compound & symmetry & case & functional & remark & result & measured \\
\hline
Hf$_{5}$Si$_{3}$N & No. 193 & interstitial fluorine & r2SCAN & - & ΔM$_{tot}$ of the cell on adding one F atom 0.00 Bohr magnetons & - \\
Co$_{3}$O$_{4}$ & No. 227 & - & r²SCAN+U & - & enthalpy of formation -1.3 eV per atom & formation enthalpy = -216.3 kcal/mol (spinel, 298 K) \\
ErFe₃Ge₂(202̄1) slab & P6/mmm & slab: large & r2SCAN & - & energy of hydrogen adsorption with the regularized-restored SCAN (r²SCAN) functional -0.79 eV; energy of nitrogen adsorption with the regularized-restored SCAN (r²SCAN) functional -0.69 eV; r2SCAN adsorption energy of H relative to that of N -0.09 eV & - \\
Cs$_{2}$CuNbSe$_{4}$ (001) surface & No. 70 & - & band alignment in G0W0 (on r²SCAN's bands) & - & quasiparticle ionisation energy (IE) from G_0W_0 5.06 eV; depth of the G0W0 quasiparticle conduction band edge below the vacuum level 2.25 eV & - \\
Rb$_{2}$Nb$_{3}$F$_{9}$ & No. 12 & - & r2SCAN & - & calculated density 4.17 g/cc; energy above the lowest-energy combination of other phases -14 meV per atom; cohesive energy (E$_{coh}$) 5.08 eV per atom & - \\
Ca$_{24}$Mg$_{7}$SnO$_{32}$ & No. 69 & - & r²SCAN0 & - & atomic volume 13 Å^3/atom & - \\
Sc2S3 & Fddd & - & an optimally tuned hybrid (PBE-based) & - & computed energy difference ΔE$_{g}$ between the smallest direct and fundamental band gaps using the optimally tuned (OT) hybrid 0.03 eV; tuned short-range exact-exchange admixture 30.0 %; Wannier function spread (tuning orbital) 2.22 Å² & - \\
BaS$_{4}$O$_{13}$ & No. 15 & - & r2SCAN & - & STH level depth 2.67 eV; hole self-trapping energy 1.207 eV & - \\
Ca2Al3Si & R-3m & (21-31) surface & r2SCAN & - & workfunction 3.2 eV & - \\
Cd15Be8RuO24 & P1 & - & r2SCAN & - & maximum on-site magnetic moment 2.30 Bohr magnetons; μ_0M_s 0.00 T; energy of the lowest non-ferromagnetic order relative to the ferromagnetic state -3 meV per magnetic atom & - \\
La$_{3}$AlGe & No. 26 & - & PBEsol & - & calculated density 6.03 g/cc; energy above the lowest-energy combination of other phases 43 meV per atom; N(E$_{F}$) 0.65 per eV per atom & - \\
LiCaMgSiN$_{3}$ & No. 12 & - & r²SCAN+rVV10 & - & enthalpy of formation -1.2 eV per atom & - \\
MgZn2Te2Se & Cmc21 & - & r²SCAN+rVV10 & - & net magnetization 0.0 μB/atom & - \\
Y$_{6}$Al$_{2}$SiS$_{14}$ & No. 143 & - & r2SCAN & - & bulk modulus K 67 GPa & - \\
Na$_{2}$HfTe$_{3}$ & No. 12 & - & r²SCAN+rVV10 & - & bulk modulus K 32 GPa & - \\
Bi$_{31}$NiO$_{32}$Se$_{16}$ (111) surface & No. 99 & - & r2SCAN & may be polar & surface energy γ 0.5 J/m2 & - \\
Ba5Sb3 & P63/mcm & - & r2SCAN & - & atomic volume 43 Å^3/atom & - \\
Zn2Ga2O5 & Pbca & - & HSE06 & - & computed energy gap 3.0 eV & - \\
K6ZnS4 & P63mc & P on S's site & r²SCAN+rVV10, against HSE06's band edges & - & ionization energy of the deepest defect level, measured from the nearer band edge 1.14 eV; donor transition level below the conduction band minimum 1.86 eV; dopant acceptor ionisation energy from the valence-band edge 1.94 eV & - \\
Ba$_{5}$CdTa$_{36}$O$_{96}$ & No. 5 & - & r2SCAN & - & computed energy gap 2.8 eV & - \\
defect chalcopyrite MgGa$_{2}$Se$_{4}$ & - & - & r2SCAN & - & bulk modulus K 38 GPa & - \\
Sr5MgNb36O96 & C2 & - & r2SCAN & - & calculated density 4.99 g/cc; energy above the lowest-energy combination of other phases 26 meV per atom; cohesive energy (E$_{coh}$) 6.68 eV per atom & - \\
Ta$_{2}$S$_{3}$ & No. 11 & - & r2SCAN & - & calculated density 8.53 g/cc; energy above the lowest-energy combination of other phases 64 meV per atom; cohesive energy (E$_{coh}$) 6.11 eV per atom; N(E$_{F}$) 0.45 per eV per atom & - \\
Zr$_{3}$TiMo$_{8}$O$_{32}$ (111) surface & No. 5 & - & r2SCAN & - & surface energy γ 0.6 J/m2 & - \\